| crystal | case | functional | remark | result |
|---|---|---|---|---|
| (2×1) structure of the clean Si0.25Ge0.75(001) surface | reaction BH3(g) → BH2* + H* (dissociative adsorption) at the two atoms of one dimer (bare Si and bare Si), surface supercell of 2.51 nm² | r²SCAN+rVV10 | one random arrangement of the alloy | ΔE_ZPE of the intrinsic activation barrier (adsorbed state → TS) -0.05 eV; ΔE_ZPE of the TS with respect to the separated reactants 0.05 eV; zero-point vibrational energy (ZPVE) correction to the adsorption energy of the reactant before it reacts 0.10 eV; zero-point vibrational contribution to the energy of reaction, with the separated reactants as the zero of energy and the product as the final state 0.07 eV |
| W(110) whose terrace holds 3.5 O atoms per nm² | etch step *WO + *O → WO2(g) (the W is an adatom, and takes O from the terrace), cell area 1.13 nm² | r²SCAN+rVV10 | - | ZPE correction to the activation energy -0.04 eV; ZPVE correction to the reaction energy to the isolated products -0.04 eV |